| formula | symmetry | case | method | a [angstrom] | c-axis length [angstrom] | average of the 14 shortest interatomic distances from the doping site [angstrom] | ΔV/V (per-atom volumes) [%] |
|---|---|---|---|---|---|---|---|
| TiPd7Cu4 | P-3m1 | indium-for-palladium substitution (InPd) (next to 4 Cu, 7 Pd and 3 Ti), 14.3% In | r2SCAN | 4.353 | 10.54 | 2.865 | 3.697 |